DFT results

Task: estimate the DFT-r2SCAN result for Pt3HfS8 (space group C2/m) (remark: doubtful: it includes the strain energy of another functional's geometry).
Answer: E_f -0.74 eV/atom

Q: What does DFT-r2SCAN give for HfZr3Zn2In5 (space group Pm)?
A: The E_f is -0.36 eV/atom.

Q: What does DFT-r2SCAN give for Sn3ZnTi12 (space group Im-3m)?
A: The E_f is -0.25 eV/atom.

Task: estimate the DFT-HSE06 result for Ta3Nb5Co8 (space group Cm) (remark: doubtful: it includes the strain energy of another functional's geometry).
Answer: E_f 0.09 eV/atom

Task: estimate the PET-MAD-S 1.6 (machine-learned potential) result for CdPb2SeTe2 (space group Imm2).
Answer: E_f -0.53 eV/atom

Task: estimate the PET-OMat-S (machine-learned potential) result for a sheet of Ta7Se12 (space group C2/m) (1 ML) (remark: doubtful: it includes the strain energy of another functional's geometry).
Answer: E_f -0.77 eV/atom

Task: estimate the DFT-PBEsol result for RbKLiAs (space group P21/m).
Answer: E_f -0.43 eV/atom

Task: estimate the PET-OMAD-S (machine-learned potential) result for AlLa (space group Cmcm).
Answer: E_f -0.42 eV/atom

Q: What does DFT (LDA) give for scheelite-type ZrGeO4 (remark: doubtful: it includes the strain energy of another functional's geometry)?
A: The E_f is -2.94 eV/atom.

Task: estimate the MS-PBEl result for GaIn4Mg4 (space group Cm) (remark: doubtful: it includes the strain energy of another functional's geometry).
Answer: E_f -0.10 eV/atom

Task: estimate the DFT-r2SCAN result for Cd6ZnHgS6Te2 (space group P1).
Answer: E_f -0.64 eV/atom

Q: What does DFT-r2SCAN give for Ni2Pd4Ge2Si (space group Amm2)?
A: The E_f is -0.52 eV/atom.

Task: estimate the DFT-r2SCAN result for TaAsO5 (space group P4/n).
Answer: E_f -2.21 eV/atom

Q: What does DFT-r2SCAN give for Al2ZnAu8 (space group P-1) (remark: doubtful: it includes the strain energy of another functional's geometry)?
A: The E_f is -0.23 eV/atom.

Q: What does DFT-r2SCAN give for Pt6MnTi5 (space group Immm)?
A: The E_f is -0.93 eV/atom.

Q: What does PET-MAD-S 1.6+D3(BJ) (machine-learned potential) give for Zn4Cd4Te3S5 (space group Cm)?
A: The E_f is -0.74 eV/atom.